Calculated properties

At the SevenNet-0 (machine-learned potential) level, CaScInO4 (Cmc21) shows an alloy formation enthalpy from the Cmcm parent compounds CaSc₂O₄ and CaIn₂O₄ of 10.6 meV/atom.